1. Pa-3 RuTe2(100) on P63mc BeO(11-20): r2SCAN+rVV10 ideal work of separation 0.387 J/m^2, shortest interatomic distance across the interface 2.90 Å, interface dipole -0.0561 eV